First-principles data

Q: What does r2SCAN meta-GGA give for AsCaI<sub>2</sub>Rb<sub>3</sub> (space group R3m, #160)?
A: The ΔE<sub>f</sub> is -1.32 eV/atom.

Task: estimate the r2SCAN meta-GGA result for LiGaH<sub>4</sub> (lithium gallium hydride) (space group Cc, #9).
Answer: ΔE<sub>f</sub> -0.14 eV/atom

Q: What does r2SCAN meta-GGA give for ordered In<sub>1.5</sub>Al<sub>0.5</sub>F<sub>3</sub> (space group Immm, #71)?
A: The ΔE<sub>f</sub> is -2.59 eV/atom.

Q: What does r2SCAN meta-GGA give for K<sub>2</sub>Mn<sub>3</sub>O<sub>4</sub> (potassium manganese oxide) (space group Fddd, #70)?
A: The ΔE<sub>f</sub> is -1.72 eV/atom.

Task: estimate the r2SCAN meta-GGA result for MnOsIr<sub>3</sub> intermetallic (space group Cm, #8).
Answer: ΔE<sub>f</sub> -0.12 eV/atom

Q: What does r2SCAN meta-GGA give for MgNiP (magnesium nickel phosphide) (space group Pnma, #62)?
A: The ΔE<sub>f</sub> is -0.65 eV/atom.

Q: What does r2SCAN meta-GGA give for Cs<sub>3</sub>CuZrS<sub>4</sub> (cesium copper zirconium sulfide) (space group P2<sub>1</sub>, #4)?
A: The ΔE<sub>f</sub> is -1.44 eV/atom.

Q: What does r2SCAN meta-GGA give for Eu<sub>3</sub>Sn intermetallic (space group Pm-3m, #221)?
A: The ΔE<sub>f</sub> is -0.53 eV/atom.

Task: estimate the r2SCAN+rVV10 result for Rb<sub>2</sub>Be<sub>2</sub>PtSe<sub>4</sub> (rubidium beryllium platinum selenide) (space group Cmc2<sub>1</sub>, #36) (spin-restricted).
Answer: ΔE<sub>f</sub> -0.99 eV/atom

Task: estimate the r2SCAN meta-GGA result for K2BaTa2O7 (space group I4mm).
Answer: ΔE<sub>f</sub> -2.96 eV/atom

Q: What does HSE06 hybrid DFT give for Na<sub>2</sub>AuSb (sodium gold antimonide) (space group Cmcm, #63)?
A: The ΔE<sub>f</sub> is -0.51 eV/atom.

Task: estimate the r2SCAN meta-GGA result for F<sub>2</sub>LiO<sub>2</sub>Os (space group P2/c, #13).
Answer: ΔE<sub>f</sub> -1.93 eV/atom

Q: What does r2SCAN+U give for K<sub>2</sub>CoGaO<sub>4</sub> (potassium cobalt gallium oxide) (space group C2, #5)?
A: The ΔE<sub>f</sub> is -1.76 eV/atom.

Task: estimate the r2SCAN meta-GGA result for Mn2NiZnC (space group P4/mmm).
Answer: ΔE<sub>f</sub> -0.10 eV/atom

Q: What does r2SCAN meta-GGA give for BeCaO<sub>4</sub>Si (space group I-4, #82)?
A: The ΔE<sub>f</sub> is -3.17 eV/atom.

Task: estimate the r2SCAN meta-GGA result for CoCuGa<sub>3</sub> intermetallic (space group P4mm, #99).
Answer: ΔE<sub>f</sub> -0.11 eV/atom